Computed values

According to ωB97M(2) with measured sublimation enthalpies, the reaction Ru(PF3)5(g) + 5/3 O3(g) → Ru(s) + 5 POF3(g) (remark: the same calculation in ωB97M-V missed its lab check) has a reaction enthalpy at 298 K of -15.04 eV.

At the ωB97M(2) with measured sublimation enthalpies level, the reaction Mo((CH3)3CN)2(N(CH3)2)2(g) + 24 N2O(g) → Mo(s) + 12 CO2(g) + 15 H2(g) + 26 N2(g) (remark: the same calculation in ωB97M-V missed its lab check) shows a reaction enthalpy at 298 K of -67.87 eV.